Calculated properties

silicon (100) surface in the 2×1 reconstruction with one fluorine atom bonded to each dimer atom, surface Si atom (bonded to 3 Si, and to N of the adsorbate; 2.7 Å below the adsorbate-free surface's top heavy atom; one of 2 alike) beside reacted NF3 (split into N (on Si) and 3 × F (on Si)), areal coverage of 0.85 per square nanometer
functional: PBEsol ΔSCF on r2SCAN+rVV10 geometries
remark: other products may be lower
BE(Si 2p3/2) relative to E_vac of the surface prior to adsorption (single-line experimental calibration): 106.45 eV
ΔEB(Si 2p3/2) relative to the substrate line: 0.82 eV